Calculated properties

## WNbSeSTe2 in P3m1
rVV10 results
remark: doubtful: the cell and its end members may not have kept one structure
energy of mixing from WNbS2Te2 and WNbSe2Te2 in the P3m1 structure: 12.85 meV/atom